DFT results

a collision-limit estimate on PBE0-D3(BJ) gives the gas-phase reaction SnMe3(NH2) → SnMe2(NH2) + Me (remark: not checked against measurements) an upper bound on log10(k∞/s⁻¹) at 200 °C of -11.9, an upper bound on log10(k∞/s⁻¹) at 300 °C of -6.7 and an upper bound on log10(k∞/s⁻¹) at 400 °C of -3.0.
transition-state theory on r2SCAN+rVV10 gives the reaction H(g) + Cl* → HCl(g) (abstraction by a radical) at a surface Si atom on Cl-covered Si0.75Ge0.25(001)-2×1, strained to the lattice of Si (−1.0%) (2.36 nm² cell) (remark: this method missed its lab check on barriers; one random arrangement of the alloy) a log10(rate/s⁻¹) per free site from the gas at 1 Torr, 400 °C of 4.5, a log10(rate/s⁻¹) per free site from the gas at 1 Torr, 600 °C of 4.9, a log10(rate/s⁻¹) per free site from the gas at 1 Torr, 800 °C of 5.2 and a log10(rate/s⁻¹) per free site from the gas at 1 Torr, 1000 °C of 5.3.
ωB97M-V//ωB97X-D3(BJ) predicts that the gas-phase dissociative electron attachment e⁻ + HfMeCl3 → HfMeCl2 + Cl⁻ (remark: not checked against measurements) has a thermodynamic energy threshold E<sub>thr</sub> at 0 K of 1.84 eV.
ωB97X-D3(BJ) gives gaseous C3F3 (name: trifluoropropargyl radical) a zero-point energy of 0.588 eV, a min. harmonic vib. freq. of 108 cm^-1 and a harmonic wavenumber of the highest-frequency mode of 2030 cm^-1.
B2GP-PLYP-D3(BJ)//ωB97X-D3(BJ) gives the gas-phase dissociative ionization e⁻ + GeMe3(NEt2) → GeMe2(NEt2) + CH3⁺ + 2 e⁻ (remark: not checked against measurements) a thermodynamic energy threshold E<sub>thr</sub> at 0 K of 13.00 eV.
r2SCAN meta-GGA predicts that an O atom (bonded to 2 In and 1 Ga; to 2 In and 2 Ga without the defect; 2.66 Å from the defect) at an O vacancy holding two H (charge +2; as one H on metal and a hydroxyl; the missing O was bonded to 1 In, 1 Ga and 1 Zn; nearest metals Ga at 1.8 Å, In at 2.1 Å, Zn at 2.6 Å, Ga at 3.1 Å and Zn at 3.8 Å) in low-density a-InGaZnO<sub>4</sub> model with ρ = 4.75 g·cm⁻³ (remark: not checked against measurements; a learned potential made the glass; without the cell's charged background, about 0.2 eV higher per unit of positive charge; with the core hole its sign may differ) has an O 1s XPS binding energy shift (initial-state approximation) referenced to the mean of all O sites in the defect-free film of 0.36 eV and an initial-state chemical shift of the O 1s XPS binding energy from the same atom's defect-free value of 0.01 eV.
RPBE on rescaled r2SCAN geometries predicts that a single O atom inserted into amorphous Ti<sub>35</sub>Al<sub>15</sub>N<sub>50</sub> (in one cell, at the highest saddle of the easiest endless path, with nearby atoms Ti 1.86, Ti 1.95, N 2.51 Å away, without zero-point energy) (remark: not checked against measurements; the glass itself settled at a saddle, which makes this unsure; for H in metallic glasses such barriers are mostly above the measured ones; a learned potential made the glass) has a per-atom permeation barrier with respect to gaseous triplet O<sub>2</sub> of -1.47 eV and an E<sub>a</sub>,diff of 3.05 eV.
r2SCAN ΔSCF gives C incorporated on the Al sublattice in wurtzite AlN (space group P6<sub>3</sub>mc) (charge +1, atom: Al with 4 N at 1.86 to 2.00 Å, 3.1 Å from the defect) (remark: such values missed their lab check, which had only other elements) a change in aluminum 2p binding energy from its perfect-crystal value of 0.67 eV, an initial-state contribution to the Al 2p core-level shift relative to the perfect crystal of 0.71 eV and a final-state contribution to the Al 2p core-level shift relative to the perfect crystal of -0.04 eV.
r2SCAN+rVV10 predicts that a free-standing (010) film of 8 cation layers cut from antipolar orthorhombic (Pbca) ZrO2 (indexed on a 10.1 × 5.3 × 5.1 Å cell, bare) (remark: not checked against measurements) has an in-plane surface stress τ in the direction of the 5.08 Å cell vector (positive in tension) of -2.27 N/m, a surface stress σ<sub>s</sub> perpendicular to the 5.08 Å cell vector (negative if compressive) of -4.36 N/m and an absolute in-plane shear surface stress parallel to the 5.08 Å cell edge of 0.00 N/m.
r2SCAN+rVV10 gives one Ti atom on substrate-free monolayer 1H-WS<sub>2</sub> with a W-centred vacancy complex that includes all six S neighbours, three from each face (at the first-order saddle point of the penetration path) a distance from the sheet's mid-plane of 0.48 Å, a Bader partial charge of titanium of 1.26 e, a Hirshfeld spin population of Ti, N↑ − N↓ of 0.50 μB, a net spin moment of 0 μB, a shortest Ti-W distance of 2.91 Å and an E<sub>def</sub>(sheet) of 1.00 eV.
HSE06 hybrid DFT gives Zn/Zr co-substituted wurtzite AlN with cation-site fractions of 25% Zn and 25% Zr (stress-free, Al<sub>24</sub>Zn<sub>12</sub>Zr<sub>12</sub>N<sub>48</sub> SQS supercell, one configuration) (remark: the same calculation in r2SCAN+rVV10 missed its lab check) a thickness coupling coefficient kt² of 19.2 %.
PBEsol + Landauer transport gives the W(110)/TiN(001)/W(110) stack (bcc W, 6 atomic planes of rocksalt TiN) (stacking sequence from the bottom, 15:12:15 surface-cell match, coherency strain at most 2.2%, relative azimuthal rotation of close-packed rows between neighbours 8° then 8°) (remark: the same calculation in r2SCAN missed its lab check on sharp joins of pure metals; an idealized interface) a specific resistance (resistance × area) of 3.00 fΩ m², an average probability of electron reflection of 72.6 % and an area-normalized Landauer conductance of 0.2423 ×10¹⁵ S/m².